tetragonal Ru2Ge3, Tc_Ru (site 1 of 3), 1 in 16
functional: N12
remark: doubtful: it includes the strain energy of another functional's geometry
substitution energy E_sub: 0.86 eV

monoclinic Zr2Se3Te (Cm, no. 8), nanosheet, 2 layers
functional: r2SCAN meta-GGA
CBM depth below vacuum: 5.10 eV

monoclinic MgZn2Te3 (P2_1, no. 4), Cd_Zn (site 1 of 2), 1 in 8
functional: HSE06 hybrid DFT
remark: doubtful: it includes the strain energy of another functional's geometry
substitution energy E_sub: 0.08 eV

KTaO3 (Pm-3m), Ga substituting for Ta, 1 in 8
functional: GAM
substitution energy E_sub: 6.69 eV

tetragonal BaGaSbF (101) surface (P4/nmm, no. 129), 8.3 Å film
functional: GGA-PBEsol
CBM depth below vacuum: 3.53 eV

rhombohedral Cd4ZnS4Te (11-20) surface (R3m, no. 160), 8.3 Å film
functional: HSE06 hybrid DFT
calculated band gap: 2.27 eV

trigonal Mg2Al2Se3Te2 (P-3m1, no. 164)
functional: HSE06+D3
calculated band gap: 2.63 eV

monoclinic Ca5MnSe6 (C2/m, no. 12), As_Se (site 2 of 2), 1 in 18
functional: N12
total spin moment per cell: 14 μ_B
maximum spin magnetic moment on a single atom: 4.286 μ_B

cubic EuPtGe (001) surface (P2_13, no. 198), 6.5 Å film
functional: MACE-MPA-0 (machine-learned potential)
surface energy γ: 0.94 J/m²

CaRh6As4 (P-6m2), Zn substituting for As (9-fold site), 1 in 12
functional: GGA-PBEsol
mean density of states in a window of roughly ±0.4 eV centred on EF: 0.475 states/eV per atom

trigonal Cs2BiF6 (P-3m1, no. 164)
functional: PET-MAD-S 1.6 (machine-learned potential)
remark: without LO-TO splitting
highest-frequency Γ mode without LO–TO splitting: 487 1/cm

Ba5Ga5Si (P-6m2)
functional: BEEF-vdW
remark: doubtful
mean density of states in a window of roughly ±0.4 eV centred on EF: 0.412 states/eV per atom

diamond cubic Si, Nb_Si, 1 in 32
functional: HSE06 hybrid DFT
calculated largest energy gap near the Fermi level: 0.352 eV
calculated HOMO-LUMO energy gap ΔEHL: 0.000 eV
total spin moment per cell: 1 μ_B
maximum spin magnetic moment on a single atom: 0.633 μ_B
observed: undoped Si (diamond structure, Fd-3m): band gap = 1.1 eV (0 K)

trigonal Y3Pd2Zn (10-10) surface (P-3m1, no. 164), 4.3 Å film
functional: HSE06 hybrid DFT
calculated band gap: 0.00 eV

monoclinic Zr6N5O (C2/m, no. 12)
functional: GGA-PBEsol
formation energy per atom: -2.05 eV per atom

orthorhombic ZnHg2Te3 (Cmc2_1, no. 36)
functional: PBEsol+D3
remark: doubtful: it includes the strain energy of another functional's geometry
formation energy per atom: -0.09 eV per atom